{"compound": "breaking of the Si-N bond of the SiN_x model cluster Si(NH₂)₃-N(SiH₃)₂ by the HF/H₃O⁺ pair in water", "system": "associative route in 1 M pre-associated etchant with 3 extra explicit solvent waters", "method": "LC-ωPBE-D3(BJ)/SMD//B3LYP-D4", "remark": "this method missed its lab check; in ωB97M-V/SMD it lies below a neighboring minimum, so is no barrier from that side", "Gibbs energy of the second transition state relative to the separated reactants (2 H transfers, 25 °C) [kJ/mol]": -49.6, "Gibbs energy of the third transition state relative to the separated reactants (H transfer, 25 °C) [kJ/mol]": -94.2}
{"compound": "diamond cubic Si", "space_group": "Fd-3m", "system": "Ga on Si's site next to interstitial H, in its lowest form at each charge", "method": "r2SCAN", "relaxation volume (charge 0) [Å³]": 11.4, "slope of the formation energy with tensile biaxial strain in the (001) plane (charge 0, minimum over orientations) [meV/%]": -89, "slope of the formation energy with tensile biaxial strain in the (001) plane (charge 0, maximum over orientations) [meV/%]": -83, "slope of the formation energy with tensile strain under uniaxial stress along [110] (charge 0, minimum over orientations) [meV/%]": -54, "slope of the formation energy with tensile strain under uniaxial stress along [110] (charge 0, maximum over orientations) [meV/%]": -30}
{"compound": "fluorite-type LaH₂", "system": "relaxed using the r2SCAN functional", "method": "PBEsol + Boltzmann transport with a constant relaxation time", "remark": "the same calculation in r2SCAN missed its lab check on Hall coefficients for a constant mean free path", "ordinary weak-field Hall coefficient at 295 K (negative if electron-like) [×10⁻¹⁰ m³/C]": -0.982}
{"compound": "cubic diamond (C)", "system": "substitutional iodine (I_C), charge state +1, free-carrier scattering neglected, defect concentration 1 × 10²⁰ cm⁻³", "method": "PBEsol (partly with r2SCAN force constants) + T-matrix and Boltzmann transport", "remark": "the same calculation in r2SCAN missed its lab check on dopants that give free carriers; from a small supercell, whose images affect the defect strongly; the force constants are rough", "lattice thermal conductivity at 300 K (free paths limited by boundaries to 20 nm) [W/(m K)]": 58.8, "lattice thermal conductivity at 300 K (free paths limited by boundaries to 100 nm) [W/(m K)]": 140, "lattice thermal conductivity at 300 K (free paths limited by boundaries to 1000 nm) [W/(m K)]": 226}
{"compound": "an isolated pair of neutral Cs and Au atoms", "system": "lowest electronic state found, head-on collision, by centre-of-mass energy", "method": "scalar-relativistic PBE0", "remark": "not checked against measurements", "distance of closest approach (at 1 eV) [Å]": 2.134, "distance of closest approach (at 3 eV) [Å]": 2.018, "distance of closest approach (at 10 eV) [Å]": 1.807, "distance of closest approach (at 30 eV) [Å]": 1.566, "distance of closest approach (at 100 eV) [Å]": 1.285, "distance of closest approach (at 300 eV) [Å]": 1.038}
{"compound": "a-SiO₂ with a surface OH coverage of 4.1 per nm²", "system": "reaction O-H* + Ru(tmm)(CO)3 → O-Ru(CO)3(tmm·H)* (Ru(tmm)(CO)3 = tricarbonyl(trimethylenemethane)ruthenium) at a full inhibitor layer of CF3COOH (bound by CF3COOH + OH* → C2O2F3* + H2O; 3.4 per nm²), 1.45 nm² supercell, gas pressure 10 Pa", "method": "transition-state theory on HSE06-D3(BJ)//r2SCAN+rVV10", "remark": "not checked against measurements; a higher saddle may lie on the way; from a constrained structure, not a true saddle; one patch of a glass that a learned potential made; the product can fall back, so it assumes a further step that takes 1 s; the slab has a lower form; with estimated vibrations", "log10 of the net rate per site in s⁻¹, ignoring competing reactions (150 °C)": -30.4, "log10 of the net rate per site in s⁻¹, ignoring competing reactions (250 °C)": -27.4, "log10 of the net rate per site in s⁻¹, ignoring competing reactions (350 °C)": -25.3}
{"compound": "amorphous GaZnO_x (Ga/Zn = 5/1)", "system": "Ga atom (bonded to 4 O; 3.32 Å from the defect) at an O vacancy holding one H (charge -1; as H on metal; the missing O was bonded to 3 Ga; nearest metals Ga at 1.5 Å, Ga at 1.7 Å, Ga at 1.9 Å, Ga at 3.3 Å and Ga at 3.5 Å)", "method": "LAK on r2SCAN geometries", "remark": "such values missed their lab check; a learned potential made the glass; metals trap two of the electrons, and in HSE06 such forms are almost never as stable as charge +1", "quadrupole coupling C_Q of ⁷¹Ga [MHz]": 23.8}
{"compound": "InGaZnO₄ (amorphous)", "system": "O atom (neighbours Ga at 1.89 Å (which has 4 O), Zn at 1.98 Å (4 O), Zn at 2.15 Å (5 O); H at 2.23 Å; 2.23 Å from the defect) with the most spin in its sphere at interstitial H (charge 0; as H on metal; nearest metals Zn at 1.7 Å, Ga at 2.2 Å, Zn at 2.8 Å, Ga at 2.8 Å and Ga at 3.0 Å)", "method": "LAK on r2SCAN geometries", "remark": "a learned potential made the glass; this form is never the stable one in HSE06", "net s spin on the atom (in its PAW sphere) [electrons]": 0.008, "net p spin on the atom (in its PAW sphere) [electrons]": 0.245}
{"compound": "gaseous AlH2Me⁺", "system": "doublet, cation of: dihydrido(methyl)aluminium", "method": "ωB97X-D3(BJ)", "Hirshfeld charge on the Al atom [e]": 0.81, "Hirshfeld charge on each lone H on the central Al [e]": -0.07, "Hirshfeld charge on the methyl ligand [e]": 0.33, "Hirshfeld spin population on the Al atom": 0.17, "Hirshfeld spin population on each lone H on the central Al": 0.06, "Hirshfeld spin population on the methyl ligand": 0.74}
{"compound": "CHNH₂* -> CHNH* + H* on PtSi(011) with Si termination, in the b < a < c setting", "method": "r2SCAN+rVV10//rev-vdW-DF2", "remark": "not checked against measurements", "reaction energy (each species adsorbed separately) [eV]": -0.34}
{"compound": "tetragonal P42/nmc Hf₀.₅Zr₀.₅O₂ with Ga and Ta substituting 6.25% and 6.25% of the cations, respectively", "system": "stress-free, Hf₁₄Zr₁₄Ga₂Ta₂O₆₄ SQS supercell, one configuration", "method": "PBEsol", "remark": "not checked against measurements; the tetragonal cell has distorted in this method", "shortest edge of the pseudocubic cell [Å]": 5.044, "middle edge of the pseudocubic cell [Å]": 5.066, "longest edge of the pseudocubic cell [Å]": 5.217}
{"compound": "decomposition of adsorbed MoO₂(C₂H₅)Br to adsorbed MoO₂Br and adsorbed C₂H₅ on the Mo(110) surface", "method": "RPBE//rev-vdW-DF2", "remark": "this method puts whole depositions too far uphill", "reaction energy (each species adsorbed separately) [eV]": -0.23}
{"compound": "the reaction CH3CH2CH* → CH3CH2C* + H* on Co/Si-terminated CoSi(100)", "method": "optB88-vdW//rev-vdW-DF2", "remark": "the same calculation in rev-vdW-DF2 missed its lab check", "activation barrier from the adsorbed reactant [eV]": 0.68}
{"compound": "NbC", "space_group": "Fm3̄m", "method": "PBEsol on r2SCAN geometries", "formation energy (against diamond) [eV/atom]": -0.6}
{"compound": "Sb_Sn in free-standing puckered monolayer SnS", "method": "dielectric-dependent range-separated hybrid r2SCAN", "remark": "such values missed their lab check", "transition level above valence band (+1/-1) [eV]": 1.93, "transition level below conduction band (+1/-1) [eV]": 1.15, "transition level relative to the vacuum level (+1/-1) [eV]": -3.74}
{"compound": "bixbyite Y₂O₃", "system": "complex formed by hydrogen in an interstitial position and an oxygen self-interstitial (Hᵢ–Oᵢ), charge state -1", "method": "r2SCAN", "Bader charge of O (one atom 0.5 Å from the defect's centre) [e]": -1.42, "Bader charge of O (one atom 1.9 Å from the defect's centre) [e]": -1.44, "Bader charge of Y (mean over 2 atoms 2.2 Å from the defect's centre) [e]": 2.21, "Bader charge of Y (one atom 2.5 Å from the defect's centre) [e]": 2.23, "Bader charge of O (one atom 2.5 Å from the defect's centre) [e]": -1.45, "Bader charge of O (one atom 2.7 Å from the defect's centre) [e]": -1.45}
{"compound": "near-interface oxygen vacancy in a-Y₂O₃/a-SiO₂", "system": "0.7 Å into the amorphous Y2O3 from interface 1, total charge +1, reaction: H in the O vacancy → the vacancy + H on a nearby anion", "method": "r2SCAN", "remark": "one path at one site in one model; the products have a lower arrangement; only H's modes are counted; not checked against measurements", "zero-point correction to the forward barrier (with hydrogen) [eV]": -0.067, "zero-point correction to the forward barrier (with deuterium) [eV]": -0.048, "zero-point correction to the reverse barrier (with hydrogen) [eV]": -0.149, "zero-point correction to the reverse barrier (with deuterium) [eV]": -0.105, "zero-point correction to the reaction energy (with hydrogen) [eV]": 0.082, "zero-point correction to the reaction energy (with deuterium) [eV]": 0.058}
{"compound": "monoclinic ZrO₂", "system": "nitrogen in an interstitial position (Nᵢ)", "method": "DD-RSH-CAM", "remark": "the guest may have taken a host atom's site", "distance from the N atom to its nearest neighbour, Zr (charge -3) [Å]": 2.00}
{"compound": "a free-standing (001) film of 2 cation layers cut from antipolar orthorhombic (Pbca) HfO2", "system": "indexed on a 10.0 × 5.2 × 5.0 Å cell, bare", "method": "one-shot HSE06 on r2SCAN+rVV10 orbitals and geometries", "remark": "not checked against measurements; the film left that phase as it relaxed, and what it became depends on the search", "excess energy per surface area (mean of both faces, relative to the crystal) [J/m²]": 1.283, "energy relative to the bulk monoclinic (P21/c) phase [meV per cation]": 1098.7}
{"compound": "amorphous In-Ga oxide (In:Ga = 3:1)", "system": "In atom (neighbours O at 2.13, 2.14, 2.16 and 2.18 Å; H at 1.77 Å; nearest metal In at 3.18 Å; 1.77 Å from the defect) at interstitial H (charge -1; as H on metal; nearest metals In at 1.8 Å, In at 2.0 Å, Ga at 3.3 Å, Ga at 3.4 Å and Ga at 3.5 Å)", "method": "r2SCAN", "remark": "not checked against measurements; a learned potential made the glass; usually not the lowest form at this charge; includes a lasting rearrangement of the glass; without the cell's charged background, about 0.2 eV higher per unit of positive charge; with the core hole its sign may differ", "initial-state In 1s binding-energy shift (relative to its element's mean in the defect-free film) [eV]": 0.03, "initial-state In 1s binding-energy shift (relative to the same atom without the defect) [eV]": -0.17}
{"compound": "bare α-Al2O3(0001)", "system": "C atom (in C4H12NSi; bonded to 3 H and N; one of 2 alike) of reacted SiMe2(NMe2)2 (split into C4H12NSi (on Al and O) and C2H6N (on Al)), coverage 0.73 per nm²", "method": "PBEsol ΔSCF on r2SCAN+rVV10 geometries", "remark": "not checked against measurements; other products may be lower", "core-level C 1s binding-energy shift (relative to C bonded to 3 H and N in gaseous SiMe2(NMe2)2) [eV]": -0.18}
{"compound": "free pair of neutral molybdenum and cesium atoms", "system": "lowest-energy state found, separate α and β spatial orbitals", "method": "scalar-relativistic r2SCAN", "net number of unpaired spins (2.4 Å apart)": 5, "net number of unpaired spins (2.6 Å apart)": 5, "net number of unpaired spins (2.8 Å apart)": 5, "net number of unpaired spins (3 Å apart)": 5}
{"compound": "gaseous AlF3", "system": "name: aluminium trifluoride", "method": "binary-encounter-Bethe (BEB) theory on Hartree-Fock orbitals with an ωB97M-V threshold", "remark": "not checked against measurements; its ionization threshold is unsure", "electron-impact ionization rate coefficient (Maxwellian electrons, kT = 2 eV) [m³/s]": 6.2e-18, "electron-impact ionization rate coefficient (Maxwellian electrons, kT = 3 eV) [m³/s]": 1.4e-16, "electron-impact ionization rate coefficient (Maxwellian electrons, kT = 5 eV) [m³/s]": 1.9e-15, "electron-impact ionization rate coefficient (Maxwellian electrons, kT = 10 eV) [m³/s]": 1.8e-14}
{"compound": "amorphous In-Ga-Zn oxide (In:Ga:Zn = 4:1:1)", "system": "O atom (bonded to 2 In and 1 Ga; 3.33 Å from the defect) at an O vacancy (charge +2; the missing O was bonded to 2 In and 2 Ga; nearest metals Ga at 2.2 Å, In at 2.3 Å, In at 2.5 Å, Ga at 2.8 Å and Zn at 3.3 Å)", "method": "r2SCAN", "remark": "such values missed their lab check; a learned potential made the glass; includes a lasting rearrangement of the glass", "quadrupole coupling C_Q of ¹⁷O [MHz]": 4.07, "field-gradient asymmetry η": 0.55}